When Pd₃Ni (C2/c, #15) is calculated with PBEsol, the calculated band gap is 0.00 eV. When Nb₂Si₃C₅ (P3m1, #156) is calculated with PBE, the calculated band gap is 0.00 eV. When wurtzite zinc(II) sulfide (-3% uniaxial strain along [11-20], other dimensions held) is calculated with HSE06@PBE, the calculated band gap is 3.48 eV. When unstrained ZnS (2H, P63mc) is measured, the band gap is 3.89 eV. When lithium niobite (P6₃/mmc, #194) is calculated with PBE0@PBE, the calculated band gap is 3.10 eV.